amorphous In-Ga-Zn oxide (In:Ga:Zn = 1:1:2), O atom (bonded to 1 Ga and 3 Zn at 1.90 to 2.07 Å), defect-free, quenched sample 8
functional: LAK on r2SCAN geometries
remark: such values missed their lab check; a learned potential made the glass; the sign means little, as η is near 1
quadrupole coupling C_Q of ¹⁷O: 3.34 MHz

amorphous oxide of In and Ga in the atomic ratio 2:1, O atom (bonded to 1 In and 2 Ga at 1.84 to 2.04 Å), defect-free, quenched sample 6
functional: LAK on r2SCAN geometries
remark: such values missed their lab check; a learned potential made the glass
quadrupole coupling C_Q of ¹⁷O: 5.06 MHz

amorphous-phase InGaZnO4, O atom (bonded to 2 In, 1 Ga and 1 Zn; 3.18 Å from the defect) at an O vacancy (charge +2; the missing O was bonded to 2 In and 2 Ga; nearest metals In at 2.2 Å, Ga at 2.3 Å, Ga at 2.4 Å, In at 2.7 Å and Ga at 3.3 Å)
functional: r²SCAN
remark: such values missed their lab check; a learned potential made the glass
quadrupole coupling C_Q of ¹⁷O: 2.17 MHz
field-gradient asymmetry η: 0.22

amorphous In-Zn oxide (In:Zn = 1:2), O atom (bonded to 3 In and 1 Zn at 1.98 to 2.26 Å), defect-free, quenched sample 3
functional: r2SCAN with semicore states
remark: such values missed their lab check; a learned potential made the glass
quadrupole coupling C_Q of ¹⁷O: -2.42 MHz

amorphous 5:1:6 indium-gallium-zinc oxide, O atom (bonded to 3 In and 1 Zn; 3.41 Å from the defect) at interstitial H (charge -1; as H on metal; nearest metals In at 1.8 Å, In at 1.9 Å, In at 2.8 Å, Ga at 3.1 Å and In at 3.5 Å)
functional: HSE06 on r2SCAN geometries
remark: such values missed their lab check; a learned potential made the glass; usually not the lowest form at this charge; includes a lasting rearrangement of the glass
quadrupole coupling C_Q of ¹⁷O: -2.30 MHz

amorphous oxide of Ga and Zn in the atomic ratio 1:2, O atom (bonded to 1 Ga and 3 Zn; 3.37 Å from the defect) at interstitial H (charge +1; as a hydroxyl; nearest metals Ga at 2.2 Å, Ga at 2.4 Å, Zn at 2.5 Å, Zn at 2.7 Å and Zn at 2.9 Å)
functional: HSE06 on r2SCAN geometries
remark: such values missed their lab check; a learned potential made the glass
quadrupole coupling C_Q of ¹⁷O: -0.93 MHz

amorphous In-Ga oxide (In:Ga = 1:5), O atom (bonded to 1 In and 2 Ga; 3.47 Å from the defect) at an O vacancy holding one H (charge -1; as H on metal; the missing O was bonded to 4 Ga; nearest metals Ga at 1.4 Å, Ga at 1.8 Å, Ga at 2.3 Å, Ga at 2.5 Å and Ga at 3.3 Å)
functional: HSE06 on r2SCAN geometries
remark: such values missed their lab check; a learned potential made the glass; it may ionize in a larger cell; metals trap two of the electrons, and in HSE06 such forms are almost never as stable as charge +1
quadrupole coupling C_Q of ¹⁷O: 6.16 MHz

amorphous oxide of Ga and Zn in the atomic ratio 2:1, O atom (bonded to 3 Ga; 3.57 Å from the defect) at interstitial H (charge -1; as a hydroxyl; nearest metals Ga at 2.3 Å, Zn at 2.4 Å, Ga at 2.5 Å, Ga at 2.5 Å and Zn at 2.7 Å)
functional: r²SCAN
remark: such values missed their lab check; a learned potential made the glass; metals trap two of the electrons; includes a lasting rearrangement of the glass
quadrupole coupling C_Q of ¹⁷O: 6.38 MHz
field-gradient asymmetry η: 0.07